DFT results

PdNiSn4 (P21/c), (001) surface, 10.2 Å film | HSE | workfunction 4.22 eV
B-O5Ta2 (C2/c, no. 15), Mo substitutional on Ta, 12.5% Mo-doped | r²SCAN | total spin moment per cell 1 Bohr magnetons | maximum atom-resolved spin moment 0.801 Bohr magnetons
tetragonal LaO4Ta(001) (I41/a, no. 88), 11.5 Å thick film | GGA-PBEsol | VBM depth below vacuum 6.86 eV
tetragonal ordered In0.5Ga0.5P (P-4m2, no. 115), Si substitutional on Ga (site 3 of 3), 1 in every 8 substituted | GGA-PBEsol | calculated width of the largest electronic gap close to E_F 0.649 eV | calculated HOMO-LUMO gap 0.000 eV [expt.: undoped In0.5Ga0.5P (alloy, F-43m): band gap = 1.85 eV (direct)]
orthorhombic BiCoCuIn(110) (Pmc21, no. 26), 16.1 Å thick film | r²SCAN (remark: doubtful) | workfunction 4.21 eV
rhombohedral ClHLi2(11-20) (R-3m, no. 166), 15.0 Å thick film | r2SCAN+D3(BJ) | calculated electronic band gap 4.32 eV
tetragonal GaNbPt6 (P4/mmm, no. 123), neutral Ga-site vacancy, supercell size: 32 atoms, reference: pure elements | GGA-PBEsol | ΔE_f 1.91 eV
monoclinic O4WZn, Sb substitutional on Zn, 1 in every 4 substituted | HISS (remark: doubtful) | calculated width of the largest electronic gap close to E_F 1.773 eV
tetragonal AlCu2InTe4 (I-4, no. 82) | HSE | calculated direct band gap 1.560 eV
triclinic Ag3Ga9Sr (P-1, no. 2) | GGA-PBEsol | DOS near E_F (about ±0.4 eV) 0.344 states/eV per atom
trigonal Ge3Se2Te (P3m1, no. 156), S substitutional on Se (site 2 of 2), 1 in every 8 substituted | r²SCAN (remark: doubtful: it includes the strain energy of another functional's geometry) | substitutional energy 0.03 eV
TaFe4Al3 (P4/mmm), neutral Ta-on-Al antisite (next to 5 Al, 8 Fe and 1 Ta), 32-atom cell, from the pure elements | BEEF-vdW (remark: doubtful: it includes the strain energy of another functional's geometry) | ΔE_f 0.25 eV
tetragonal HfSi2Ti2(100) (P4/mbm, no. 127), 10.3 Å thick film | GGA-PBEsol | DOS near E_F (about ±0.2 eV) 0.936 states/eV per atom
orthorhombic AlInO3(100) (Pnma, no. 62), 10.5 Å thick film | HSE | calculated electronic band gap 3.41 eV
hexagonal CMgN2 (P63/mmc, no. 194) | r2SCAN+rVV10 | E_f -0.81 eV atom⁻¹ [expt.: CMgN2 (R-3m): formation enthalpy = -61 kcal/mol, or -0.661 eV/atom (298 K)]
cubic Ta(311) (Im-3m, no. 229), 5.4 Å thick film | GGA-PBEsol | surface energy per unit area 3.08 J/m2 [expt.: Ta (Im-3m): mean surface energy = 2.5 J/m² (solid-vapor, at the melting point)]